| compound | space group | system | functional | result |
|---|---|---|---|---|
| Fr2GeO3 | Cmce, no. 64 | temperature: 300 | Boltzmann equation in r²SCAN | average κL at 300 K (BTE, r2SCAN) 0.70 W/m·K; minimum over directions of the lattice thermal conductivity κl at 300 K from r2SCAN Boltzmann transport 0.43 W/m·K; highest-to-lowest directional ratio of lattice thermal conductivity κl at 300 K obtained by solving the BTE with r2SCAN force constants 2.72; average relative linewidth ⟨Γ/ω⟩ at 300 K from the r2SCAN phonon Boltzmann equation 6.08 %; off-diagonal share of the lattice thermal conductivity at 300 K from r2SCAN Boltzmann transport 23.35 % |
| AlSi8S | P-3m1, no. 164 | temperature: 300 | Boltzmann equation in r²SCAN+rVV10 | average κL at 300 K (BTE, r2SCAN) 38.16 W/m·K; lattice thermal conductivity along the least conductive direction at 300 K (dispersion-corrected r2SCAN) 4.13 W/m·K; highest-to-lowest directional ratio of lattice thermal conductivity κl at 300 K obtained by solving the BTE with r2SCAN force constants 13.37; mean phonon Γ/ω (r2SCAN+vdW, 300 K) 0.4 %; off-diagonal share of the lattice thermal conductivity at 300 K from r2SCAN Boltzmann transport 0.98 % |
| BeGeAs2 | I-42d, no. 122 | temperature: 300, grain: 20 | Boltzmann equation in r²SCAN+rVV10 | average κL at 300 K (BTE, r2SCAN) 46.99 W/m·K; minimum over directions of the lattice thermal conductivity κl at 300 K from r2SCAN Boltzmann transport 45.87 W/m·K; highest-to-lowest directional ratio of lattice thermal conductivity κl at 300 K obtained by solving the BTE with r2SCAN force constants 1.04; average relative linewidth ⟨Γ/ω⟩ at 300 K from the r2SCAN phonon Boltzmann equation 0.25 %; off-diagonal share of the lattice thermal conductivity at 300 K from r2SCAN Boltzmann transport 0.29 %; average lattice thermal conductivity at 300 K for a grain size of 20 nm (r2SCAN+rVV10) 5.77 W/m·K |
| CuAu-ordered Ga0.5Al0.5N | - | temperature: 300, grain: 20 | Boltzmann equation in r²SCAN | average κL at 300 K (BTE, r2SCAN) 145.12 W/m·K; minimum over directions of the lattice thermal conductivity κl at 300 K from r2SCAN Boltzmann transport 118.52 W/m·K; highest-to-lowest directional ratio of lattice thermal conductivity κl at 300 K obtained by solving the BTE with r2SCAN force constants 1.34; average relative linewidth ⟨Γ/ω⟩ at 300 K from the r2SCAN phonon Boltzmann equation 0.33 %; off-diagonal share of the lattice thermal conductivity at 300 K from r2SCAN Boltzmann transport 0.04 %; direction-averaged κL (r2SCAN, 300 K, 20 nm grains) 18.2 W/m·K |
| As2Te2Se | P21/c, no. 14 | temperature: 300 | Boltzmann equation in r²SCAN+rVV10 | average κL at 300 K (BTE, r2SCAN) 1.66 W/m·K; minimum over directions of the lattice thermal conductivity κl at 300 K from r2SCAN Boltzmann transport 0.74 W/m·K; highest-to-lowest directional ratio of lattice thermal conductivity κl at 300 K obtained by solving the BTE with r2SCAN force constants 3.44; average relative linewidth ⟨Γ/ω⟩ at 300 K from the r2SCAN phonon Boltzmann equation 1.21 %; off-diagonal share of the lattice thermal conductivity at 300 K from r2SCAN Boltzmann transport 3.82 % |
| K2LiVO4 | P21/c, no. 14 | temperature: 300 | Boltzmann equation in r²SCAN | average κL at 300 K (BTE, r2SCAN) 0.79 W/m·K; minimum over directions of the lattice thermal conductivity κl at 300 K from r2SCAN Boltzmann transport 0.61 W/m·K; highest-to-lowest directional ratio of lattice thermal conductivity κl at 300 K obtained by solving the BTE with r2SCAN force constants 1.42; average relative linewidth ⟨Γ/ω⟩ at 300 K from the r2SCAN phonon Boltzmann equation 7.60 %; off-diagonal share of the lattice thermal conductivity at 300 K from r2SCAN Boltzmann transport 53.00 % |
| BeGa2O4 | R-3, no. 148 | temperature: 300 | Boltzmann equation in r²SCAN | average κL at 300 K (BTE, r2SCAN) 14.15 W/m·K; minimum over directions of the lattice thermal conductivity κl at 300 K from r2SCAN Boltzmann transport 11.54 W/m·K; highest-to-lowest directional ratio of lattice thermal conductivity κl at 300 K obtained by solving the BTE with r2SCAN force constants 1.68; average relative linewidth ⟨Γ/ω⟩ at 300 K from the r2SCAN phonon Boltzmann equation 0.73 %; off-diagonal share of the lattice thermal conductivity at 300 K from r2SCAN Boltzmann transport 4.00 % |
| ordered Rb0.5K0.5Sn0.5Si1.5As3 | C2/c, no. 15 | temperature: 300 | Boltzmann equation in r²SCAN | average κL at 300 K (BTE, r2SCAN) 0.63 W/m·K; minimum over directions of the lattice thermal conductivity κl at 300 K from r2SCAN Boltzmann transport 0.25 W/m·K; highest-to-lowest directional ratio of lattice thermal conductivity κl at 300 K obtained by solving the BTE with r2SCAN force constants 3.37; mean phonon Γ/ω (r2SCAN, 300 K) 5.8 %; proportion of the phonon thermal conductivity due to interband tunnelling at 300 K in r2SCAN 32 % |